First-principles data

At the r²SCAN molecular dynamics level, one impact of a neutral 25 eV Kr atom on Cl/Si(100) at a coverage of 10.2 atoms/nm² (starting from the clean p(2×2) buckled-dimer surface) (impinging normally, impact parameters 1.55 Å (Cl, 0.7 Å below the top) and 1.81 Å (Cl, 1.9 Å below the top), slab 0 K, depth below the host's uppermost atom, negative if above) (remark: one trajectory, not a mean) shows a kinetic energy of the substrate at t = 558.6 fs of 5.81 eV.
At the r²SCAN molecular dynamics level, one impact of a neutral 25 eV Ar atom on hydroxylated monoclinic HfO2(001), with 7.6 bridging OH per nm², after adding 7.6 HF per nm² (incident along the normal, aimed at a point 0.1 Å from the highest Hf atom, on a line that passes 0.70 Å from F at the top and 1.99 Å from H at the top, slab at 0 K, depths below the host's highest atom, negative above it) (remark: the total energy wasn't well conserved; one trajectory, not a mean) shows a kinetic energy of the substrate at t = 1.2 fs of 0.00 eV, a kinetic energy of the substrate at t = 7.1 fs of 0.00 eV, a kinetic energy of the substrate at t = 13 fs of 0.07 eV, a kinetic energy of the substrate at t = 20.4 fs of 3.78 eV, a kinetic energy of the substrate at t = 29.8 fs of 11.01 eV and a kinetic energy of the substrate at t = 49.4 fs of 8.10 eV.
According to r²SCAN molecular dynamics, one impact of a neutral 25 eV Ar atom on β-Si3N4(0001) with 6.0 NH2 and 6.0 NH per nm² and a NH2-for-Cl exchange density of 4.0 nm⁻² (incidence ⊥ surface, Cl 1.45 Å off the incident axis at height 0.3 Å, H 1.65 Å off it at depth 0.8 Å, slab T = 0 K, depth from the top host atom (+ below, − above)) (remark: one trajectory, not a mean) has a kinetic energy of the substrate at t = 1.2 fs of 0.00 eV, a kinetic energy of the substrate at t = 7.1 fs of 0.00 eV, a kinetic energy of the substrate at t = 13 fs of 0.01 eV, a kinetic energy of the substrate at t = 19 fs of 0.26 eV, a kinetic energy of the substrate at t = 26.7 fs of 3.11 eV and a kinetic energy of the substrate at t = 33.9 fs of 6.20 eV.